Q: What does ωB97M-V/SMD//B3LYP-D4 with 12 explicit outer waters give for TiO(C₂H₅NO₂)₂(H₂O)₃²⁺ (aq) (octahedral, singlet, ligand bound by 2 carboxyl O, protonated at amine N ×2; ligand, in any protonation state: glycinate)?
A: The total IAO charge of the explicit outer hydration shell is 0.45 e.

Task: estimate the ωB97M-V/SMD//B3LYP-D4 with 12 explicit outer waters result for aqueous [VO(C5H7O2)(H2O)3]⁺ (octahedral, doublet, ligand bound by 2 carbonyl O; ligand, in any protonation state: acetylacetonate).
Answer: total IAO charge of the explicit outer hydration shell 0.35 e